| Crystal | Symmetry | Method | Result |
|---|---|---|---|
| SrZn2MoN4 | Pc, no. 7 | r2SCAN | magnetic moment 0.00 μ_B/atom |
| CuS2 | P2/m, no. 10 | derived from the RPA on formation and cohesion (on r2SCAN's orbitals) | RPA-calculated energy of formation per atom of sulfur -0.19 eV |